Simulation summary

Formula; Symmetry; System; Functional; Sb acceptor binding energy measured from the VBM [eV]; Distance of the deepest charge transition level from the closer band edge [eV]
ordered CuIn₀.₅Ga₀.₅S₂; I4̄, No. 82; antimony substitutional on sulfur; r²SCAN+rVV10, against HSE06's band edges; 1.20; 0.51